Computed values

Crystal & Space group & Theory & Remark & Enthalpy of mixing ΔH_mix from the P2/c end members NaAuBaSe2 and NaAuBaTe2 [meV per atom] \\
\hline
NaAuBaTeSe & P2 & LDA & doubtful: it includes the strain energy of another functional's geometry & 6.229 \\